First-principles data

| crystal | space group | case | theory | remark | result |
|---|---|---|---|---|---|
| an isolated pair of neutral Ni and Cd atoms | - | lowest electronic state found, relative to the separate atoms | scalar-relativistic r²SCAN | not checked against measurements | interaction potential at an internuclear distance of 1.3 Å 38.36 eV; interaction potential at an internuclear distance of 1.4 Å 24.28 eV; interaction potential at an internuclear distance of 1.5 Å 15.28 eV; interaction potential at an internuclear distance of 1.6 Å 9.523 eV; interaction potential at an internuclear distance of 1.8 Å 3.506 eV; interaction potential at an internuclear distance of 2 Å 0.732 eV |
| freestanding anatase (I41/amd) TiO2 (001) slab with 6 cation layers | - | bare | r²SCAN+rVV10 | not checked against measurements | surface formation energy (mean of both faces) 1.36 J m⁻²; vacuum-level difference ΔE_vac between the two sides (absolute value) 0.00 eV |
| elemental silicon | Fd-3m, No. 227 | in tension along [210], other stresses relaxed | DFT (r2SCAN) | - | ΔV/V0 at 15% tensile strain 7.7 %; ΔV/V0 at 17.5% tensile strain 8.6 %; ΔV/V0 at 20% tensile strain 9.1 %; ΔV/V0 at 22.5% tensile strain 8.5 %; ΔV/V0 at 25% tensile strain 7.7 % |
| junction of two bcc Mo(110) electrodes separated by O at 44.5 atoms per nm² | - | listed from the bottom up, close-packed rows parallel | r²SCAN + Landauer transport | this method missed its lab check on sharp joins of pure metals; an idealized interface; a lower structure may exist | spin-up specific resistance 15.8 fΩ m²; spin-down specific resistance 49.0 fΩ m² |
| CH3C(CH)NH* on Si-terminated CoSi2(111) | - | - | rev-vdW-DF2 | - | total net Bader charge summed over the adsorbate atoms -1.08 e; ΔΦ (after minus before adsorption) at one adsorbate per 1.12 nm² -1.10 eV; upper end of the adsorbate's harmonic vibrational spectrum 3412 cm^-1 |
| B-ditantalum pentoxide | C2/c, No. 15 | point defect Cr_Ta | DD-RSH-CAM | this method missed its lab check on levels | PL FWHM (300 K, electron capture, initial charge -1) 0.82 eV |
| diamond (carbon) | - | H_i–v_C pair, charge 0, spin 3/2, about C3v symmetry, nucleus: C with 1 H at 1.12 Å and 3 C at 1.52 Å, 2.73 Å from the atom with the most spin | PBEsol on HSE06 geometries | a state with opposed spins is lower; not HSE06's ground state | ¹³C Fermi contact term a 24.4 MHz; dipolar part of the ¹³C hyperfine interaction, (A∥ − A_iso)/2 6.15 MHz; spin density integrated over the atom's Voronoi cell 0.107 electrons |
| alpha-gallium sesquioxide | R-3c, No. 167 | point defect Fe_i, with the pure elements as reservoirs | rev-vdW-DF2 with HSE06 band edges | a lower state may be missing; an unsure finite-size correction; not checked against measurements | formation energy (EF = Eg/2) 1.15 eV; q minimizing the formation energy E_f(q) at EF = Eg/2 above the VBM 3 e |
| gas-phase SiH3N(CH3)2···BH3 adduct formed prior to ligand exchange to SiH4 and BH2N(CH3)2 | - | singlet | ωB97X-D3(BJ) | - | entropy minus the summed entropies of the isolated reactants, all at 1 bar and 298 K -163.7 J/(mol K); Hirshfeld fragment charge (first reactant) 0.38 e |
| interstitial O in amorphous In-Ga-Zn oxide (In:Ga:Zn = 5:1:3) | - | at a site where it rests at charge 0 as a peroxide ion, with O bonded to Zn at 2.02 Å, Zn at 2.03 Å, In at 2.40 Å, and O bonded to In at 2.13 Å, In at 2.14 Å | DFT (r2SCAN) | a learned potential made the glass; not checked against measurements, and a related check on crystals missed; a single hole may be bound too weakly; one site in one model; includes a lasting rearrangement of the glass | (0/-) level's depth below the conduction band minimum 0.47 eV; (-/2-) level's depth below the conduction band minimum 0.67 eV; acceptor ionization energy (0/-) 0.52 eV; (-/2-) level relative to the valence band maximum 0.32 eV |
| IGZO | R3m, No. 160 | point defect La_Ga, ordered model, neutral, averaged over directions | r²SCAN + T-matrix and Boltzmann transport | this method missed its lab check; the real, disordered material conducts heat much less well | critical defect concentration for a 10% drop in κL at 300 K 1.8e+19 cm⁻³; critical defect concentration for a 50% drop in κL at 300 K 5.8e+20 cm⁻³ |
| rutile TiO2 with 2 In for Ti and 1 Mo for Ti in 8 formula units | - | lowest arrangement found, stress-free, space group Imm2, the ideal rutile cell's axes a ≤ b | PBEsol on r²SCAN+rVV10 geometries | this method missed its lab check | a-axis high-frequency permittivity ε∞ 5.86; relative permittivity at optical frequencies for E ∥ b 5.86; ε∞ (E ∥ c) 6.56 |
| CH3CH(CH2)OH on the (111) surface of copper | - | - | RPBE//rev-vdW-DF2 | the same calculation in rev-vdW-DF2 missed its lab check | formation energy E_f with respect to gaseous CH4, H2O and H2 3.93 eV |
| porous organosilicate glass (SiCOH) with two methyl groups to three Si (modelled as Si27C18O45H54) | - | reaction Si-O + NH3 → Si-NH2 + H-O of one molecule with one Si-O bond, at one 1.64 Å bond picked for a low transition state, with the attacked Si bonded to 3 O and 1 C, and the leaving O to 2 Si at an angle of 128° to the bond | rev-vdW-DF2 on r²SCAN+rVV10 geometries | the same calculation in r2SCAN+rVV10 missed its lab check on reaction energies; the glass is a bond-switching model | reaction energy relative to the gas-phase molecule and the pristine glass (negative = exothermic) 0.11 eV |
| H at an interstitial site in amorphous In-Ga-Zn oxide (In:Ga:Zn = 1:3:6 at. ratio) | - | 154-atom sample no. 1 | DD-PBE0 + transition-state theory with r²SCAN prefactors | a learned potential made the glass; the activation energy is too high, to judge by measurements | log10 D (cm²/s) at 100 °C, q = +1 -17.8; log10 D (cm²/s) at 200 °C, q = +1 -14.3; log10 D (cm²/s) at 300 °C, q = +1 -12.1; log10 D (cm²/s) at 400 °C, q = +1 -10.5 |
| 2D Ga2S3 monolayer of the α-In2Se3 structure type | - | at -4% biaxial strain, uniform polarization reversal at fixed lattice | r²SCAN+rVV10 | not checked against measurements | switching barrier 111.34 meV per 5-atom cell |